Calculated properties

* a-SiO2 with 4.1 surface OH sites per nm², etch step (*O)SiF3 + PF5(g) → *OPF4 + SiF4(g) (PF5 breaking the last Si-O back bond; once the site has reacted with 2 HF), at the Si that starts bonded to F at 1.56, F at 1.57, F at 1.57 and O at 1.60 Å, whose 1.60 Å bond breaks, 1.45 nm² cell: HSE06-D3(BJ)//r2SCAN+rVV10 (remark: one patch of a glass that a learned potential made; one site of one small amorphous model; the surface is metastable, as it has a lower form) calculated gap of the thin slab with its surface states (before the step) 7.52 eV, highest occupied level of the slab (before the step, relative to vacuum) -9.15 eV, lowest unoccupied level of the slab (before the step, relative to vacuum) -1.62 eV, calculated gap of the thin slab with its surface states (at the transition state) 7.46 eV, calculated gap of the thin slab with its surface states (after the step, with any gaseous product gone) 7.44 eV, highest occupied level of the slab (after the step, with any gaseous product gone, relative to vacuum) -8.89 eV
* hydrogen-passivated Si(100)-2×1 surface with one hydrogen atom on each dimer atom, etch step (*Si)2(*SiH)SiF + HF(g) + H2O(g) → (*Si)2SiF2 + *SiH2 + H2O(g) (HF breaking the Si-Si dimer bond, with H2O as the proton's relay; doped with P; P in place of a subsurface Si, two bonds from the site), 1.18 nm² cell: HSE06-D3(BJ)//r2SCAN+rVV10 (remark: a state is metallic, and so sensitive to the k-mesh; its electronic state is in doubt; its k-points omit Γ, so the gap may be too wide) calculated gap of the thin slab with its surface states (before the step) 0.00 eV